First-principles data

* SrBi2O6 in P-31m, Co substituting for Bi, 1 in 6: TASK total magnetization of the cell 2.007 Bohr magnetons, maximum atom-resolved spin moment 1.509 Bohr magnetons
* SrLa2O4 in Fd-3m, No. 227, Hf_La, 1 in 8: vdW-DF2 (remark: doubtful: the moment doesn't fit the electron count, so bands are partly filled on this k-mesh) total magnetization of the cell 0.761 Bohr magnetons, maximum atom-resolved spin moment 0.115 Bohr magnetons
* Y3Sc2InN6 in P4mm, No. 99, V_Y (q = 0) (site 2 of 3), 48-atom cell: r²SCAN+D3(BJ) (remark: doubtful: the moment doesn't fit the electron count, so bands are partly filled on this k-mesh) total magnetization of the cell 2.482 Bohr magnetons, maximum atom-resolved spin moment 0.401 Bohr magnetons
* vacancy-ordered double perovskite Rb2HfCl6 in Fm-3m, Sc substituting for Hf, 1 in 4: PBEsol (remark: doubtful) total magnetization of the cell 0.499 Bohr magnetons, maximum atom-resolved spin moment 0.050 Bohr magnetons
* In3Ga5P8 in Cm, Si substituting for Ga (site 2 of 5), 1 in 15: r²SCAN+D3(BJ) (remark: doubtful: the moment doesn't fit the electron count, so bands are partly filled on this k-mesh) total magnetization of the cell 0.518 Bohr magnetons, maximum atom-resolved spin moment 0.039 Bohr magnetons
* Ra2ZrO4 in I4/mmm, neutral Ra vacancy, 35-atom cell: PBEsol total magnetization of the cell 1.998 Bohr magnetons, maximum atom-resolved spin moment 0.208 Bohr magnetons
* cubic spinel CuRh2O4, N_O, 1 in 16: HSE06 total magnetization of the cell 3 Bohr magnetons, maximum atom-resolved spin moment 0.726 Bohr magnetons
* Mo3VS3Se5 in P3m1, Ti substituting for Mo (site 1 of 3), 1 in 9: rVV10 (remark: doubtful) total magnetization of the cell 2.471 Bohr magnetons
* Ag3AsO4 in P-1, N substituting for O (2-fold site), 1 in 16: r2SCAN (remark: doubtful) total magnetization of the cell 1 Bohr magnetons
* 21R-silicon carbide, Mg_Si (site 3 of 7), 3.57% Mg: r²SCAN+rVV10 total magnetization of the cell 2 Bohr magnetons, maximum atom-resolved spin moment 0.351 Bohr magnetons
* Ca3ScCoO6 in R-3c, Sn substituting for Co, 1 in 4: SCAN+rVV10 total magnetization of the cell 1 Bohr magnetons, maximum atom-resolved spin moment 0.528 Bohr magnetons
* Mg3GaAlN4 in Cc, No. 9, V_Mg (q = 0) (site 3 of 3), 36-atom cell: LDA (remark: doubtful: the moment doesn't fit the electron count, so bands are partly filled on this k-mesh) total magnetization of the cell 0.695 Bohr magnetons, maximum atom-resolved spin moment 0.190 Bohr magnetons
* HfO2 in P42/nmc, Co substituting for Hf, 25% Co: PBEsol total magnetization of the cell 4.921 Bohr magnetons, maximum atom-resolved spin moment 2.975 Bohr magnetons
* BeSe (beryllium selenide) in P-3m1, No. 164, As_Se, 1 in 18: r²SCAN+rVV10 (remark: doubtful: the moment doesn't fit the electron count, so bands are partly filled on this k-mesh) total magnetization of the cell 0.778 Bohr magnetons, maximum atom-resolved spin moment 0.151 Bohr magnetons
* Al4CN2O in I-42m, No. 121, N_C (q = 0), 40-atom cell: DD-RSH-CAM (remark: doubtful) total magnetization of the cell 0.000 Bohr magnetons, maximum atom-resolved spin moment 0.000 Bohr magnetons
* Al2PN in Cm, No. 8, Zn_Al (site 2 of 4), 5.56% Zn: PBEsol (remark: doubtful) total magnetization of the cell 0.161 Bohr magnetons, maximum atom-resolved spin moment 0.016 Bohr magnetons